DFT results

According to PET-MAD-S 1.6+D3(BJ) (machine-learned potential), NaCl-type strontium monosulfide has a polycrystalline shear modulus in the Voigt-Reuss-Hill approximation of 36.13 GPa, an aggregate Young's modulus Y (VRH) of 88.82 GPa, a C11 of 125.9 GPa, a C12 of 19.01 GPa, a C44 of 27.68 GPa and a Poisson's ratio (Voigt–Reuss–Hill average) of 0.229.
According to WC, zirconium(IV) silicate (F-43m) has a polycrystalline shear modulus in the Voigt-Reuss-Hill approximation of 20.01 GPa, an aggregate Young's modulus Y (VRH) of 56.48 GPa, a C11 of 124.0 GPa, a C12 of 96.96 GPa and a C44 of 26.05 GPa. Experiment gives ZrSiO4 (zircon, I41/amd) a shear modulus of 109 GPa (single crystal, 298 K, isotropic average, nonmetamict) and a Young's modulus of 210 GPa (ceramic, sintered, 5-15% porosity).
According to PET-OMAD-S (machine-learned potential), ScGaAl2N4 (P-42m) has a polycrystalline shear modulus in the Voigt-Reuss-Hill approximation of 75.32 GPa, an aggregate Young's modulus Y (VRH) of 197.7 GPa, a C11 of 239.5 GPa, a C12 of 140.1 GPa, a C13 of 144.7 GPa and a C33 of 243.4 GPa.
At the DFT-r2SCAN level, wurtzite Si0.5Ge0.5 (P63mc) shows a polycrystalline shear modulus in the Voigt-Reuss-Hill approximation of 63.30 GPa, an aggregate Young's modulus Y (VRH) of 152.6 GPa, a ΔE (vs. P3m1 phase) of 17.32 meV atom⁻¹, a Poisson's ratio (Voigt–Reuss–Hill average) of 0.205 and a Vickers hardness (empirical model) of 9.559 GPa.
According to PET-OMat-S (machine-learned potential), nickel monosilicide (P213) (on the lattice of RuSi) has a polycrystalline shear modulus in the Voigt-Reuss-Hill approximation of 15.32 GPa, an aggregate Young's modulus Y (VRH) of 41.65 GPa, a C11 of 57.15 GPa, a C12 of 45.23 GPa and a C44 of 28.25 GPa. As measured, NiSi (Pnma) has a Young's modulus of 132 GPa (average in polycrystalline thin film).
At the PET-OMat-S+D3(BJ) (machine-learned potential) level, Hg2SSe (Pmc21) shows a polycrystalline shear modulus in the Voigt-Reuss-Hill approximation of 13.56 GPa, an aggregate Young's modulus Y (VRH) of 37.35 GPa, a Poisson's ratio (Voigt–Reuss–Hill average) of 0.377, a polycrystalline P-wave velocity of 2.992 km/s, a shear sound speed (polycrystalline) of 1.330 km/s and an elastic-constant Debye temperature T_D of 147.6 K.
At the DFT-r2SCAN level, NaCl-type caesium iodide shows a polycrystalline shear modulus in the Voigt-Reuss-Hill approximation of 4.36 GPa, an aggregate Young's modulus Y (VRH) of 11.33 GPa, a C11 of 23.86 GPa, a C12 of 2.31 GPa and a C44 of 2.12 GPa. In experiments on CsI (CsCl type, Pm-3m), the shear modulus is 7.3 GPa. In experiments on CsI (Pm-3m), the Young's modulus is 18 GPa.
At the MACE-MPA-0 (machine-learned potential) level, PdPtNi2 (Cmmm) shows a polycrystalline shear modulus in the Voigt-Reuss-Hill approximation of 80.38 GPa, an aggregate Young's modulus Y (VRH) of 212.9 GPa, a Poisson's ratio (Voigt–Reuss–Hill average) of 0.324, a polycrystalline P-wave velocity of 4.861 km/s, a shear sound speed (polycrystalline) of 2.478 km/s and an elastic-constant Debye temperature T_D of 349.1 K.
At the PET-OMat-S (machine-learned potential) level, FeIr3PtNi3 (P-4m2) shows a polycrystalline shear modulus in the Voigt-Reuss-Hill approximation of 110.0 GPa, an aggregate Young's modulus Y (VRH) of 280.1 GPa, a C11 of 308.8 GPa, a C12 of 165.4 GPa, a C13 of 151.9 GPa and a C33 of 294.7 GPa.
According to PET-MAD-S 1.6+D3(BJ) (machine-learned potential), 2H-gallium(III) antimonide has a polycrystalline shear modulus in the Voigt-Reuss-Hill approximation of 31.61 GPa, an aggregate Young's modulus Y (VRH) of 78.77 GPa, a C11 of 97.04 GPa, a C12 of 34.80 GPa, a C13 of 21.50 GPa and a C33 of 115.9 GPa. Experimentally, GaSb (F-43m) has a Young's modulus of 85 GPa (polycrystal, 298 K). Experimentally, GaSb (phase not stated) has a shear modulus of 34.2 GPa (isotropic average).
According to PET-OMAD-S (machine-learned potential), BaNaSi4 (P2/m) has a polycrystalline shear modulus in the Voigt-Reuss-Hill approximation of 32.96 GPa, an aggregate Young's modulus Y (VRH) of 80.71 GPa, a Poisson's ratio (Voigt–Reuss–Hill average) of 0.224, a polycrystalline P-wave velocity of 5.351 km/s, a shear sound speed (polycrystalline) of 3.190 km/s and an elastic-constant Debye temperature T_D of 368.1 K.
At the PET-OMAD-S (machine-learned potential) level, ordered AlP0.5As0.5 (Cc) shows a polycrystalline shear modulus in the Voigt-Reuss-Hill approximation of 38.86 GPa, an aggregate Young's modulus Y (VRH) of 99.55 GPa, a maximum zone-centre phonon frequency ω_max of the modelled cell of 422.5 1/cm and an energy relative to the Cm ordering of -0.017 meV atom⁻¹.
According to PET-OMat-S (machine-learned potential), CrTiCN (R3m) has a polycrystalline shear modulus in the Voigt-Reuss-Hill approximation of 105.2 GPa, an aggregate Young's modulus Y (VRH) of 271.5 GPa, a C11 of 375.7 GPa, a C12 of 147.6 GPa, a C13 of 124.2 GPa and a C33 of 405.8 GPa.
According to PET-OMAD-S (machine-learned potential), ordered CdS0.125Se0.125Te0.75 (Pmm2) has a polycrystalline shear modulus in the Voigt-Reuss-Hill approximation of 13.64 GPa and an aggregate Young's modulus Y (VRH) of 37.00 GPa.
According to PET-OMAD-S (machine-learned potential), ordered Rb0.5K0.5H (P4/mmm) has a polycrystalline shear modulus in the Voigt-Reuss-Hill approximation of 9.84 GPa, an aggregate Young's modulus Y (VRH) of 24.01 GPa, a C11 of 26.75 GPa, a C12 of 10.12 GPa, a C13 of 6.06 GPa and a C33 of 30.56 GPa.
According to PET-OMAD-S (machine-learned potential), Cd5Be3Te8 (Cm) has a polycrystalline shear modulus in the Voigt-Reuss-Hill approximation of 18.71 GPa, an aggregate Young's modulus Y (VRH) of 49.26 GPa, a Poisson's ratio (Voigt–Reuss–Hill average) of 0.316, a polycrystalline P-wave velocity of 3.484 km/s, a shear sound speed (polycrystalline) of 1.807 km/s and an elastic-constant Debye temperature T_D of 195.6 K.
At the PET-MAD-S 1.6 (machine-learned potential) level, CaHgBr3 (R3c) shows a polycrystalline shear modulus in the Voigt-Reuss-Hill approximation of 5.68 GPa, an aggregate Young's modulus Y (VRH) of 15.94 GPa, a C11 of 34.51 GPa, a C12 of 27.76 GPa, a C13 of 23.55 GPa and a C33 of 32.31 GPa.
According to PET-MAD-S 1.6 (machine-learned potential), Zr2Zn (I4/mmm) has a polycrystalline shear modulus in the Voigt-Reuss-Hill approximation of 32.35 GPa, an aggregate Young's modulus Y (VRH) of 86.82 GPa, a C11 of 123.1 GPa, a C12 of 61.12 GPa, a C13 of 87.72 GPa and a C33 of 108.2 GPa.
According to DFT (LDA), rock-salt cadmium monoxide has a polycrystalline shear modulus in the Voigt-Reuss-Hill approximation of 52.57 GPa, an aggregate Young's modulus Y (VRH) of 142.4 GPa, a C11 of 244.7 GPa, a C12 of 122.8 GPa, a C44 of 47.60 GPa and a Poisson's ratio (Voigt–Reuss–Hill average) of 0.355.
At the PET-OMat-S (machine-learned potential) level, Fe4TeSO12 (Cmmm) shows a polycrystalline shear modulus in the Voigt-Reuss-Hill approximation of 55.40 GPa and an aggregate Young's modulus Y (VRH) of 149.9 GPa.
According to PBEsol+D3, NiAs-type magnesium telluride has a polycrystalline shear modulus in the Voigt-Reuss-Hill approximation of 24.52 GPa, an aggregate Young's modulus Y (VRH) of 63.17 GPa and a ΔE relative to the WZ phase of -87.63 meV atom⁻¹.
At the MACE-MPA-0+D3(BJ) (machine-learned potential) level, LaScAl2O6 (P-3m1) shows a polycrystalline shear modulus in the Voigt-Reuss-Hill approximation of 63.44 GPa, an aggregate Young's modulus Y (VRH) of 167.8 GPa, a C11 of 194.4 GPa, a C12 of 119.8 GPa, a C13 of 138.4 GPa and a C33 of 268.1 GPa.
At the MACE-MPA-0 (machine-learned potential) level, VMnFe4 (P-6m2) shows a polycrystalline shear modulus in the Voigt-Reuss-Hill approximation of 74.62 GPa, an aggregate Young's modulus Y (VRH) of 186.0 GPa, a C11 of 242.0 GPa, a C12 of 74.69 GPa, a C13 of 60.42 GPa and a C33 of 226.6 GPa.
At the MACE-MPA-0 (machine-learned potential) level, AlInO3 (R3c) shows a polycrystalline shear modulus in the Voigt-Reuss-Hill approximation of 91.26 GPa, an aggregate Young's modulus Y (VRH) of 231.6 GPa, a C11 of 344.4 GPa, a C12 of 148.3 GPa, a C13 of 84.71 GPa and a C33 of 231.5 GPa.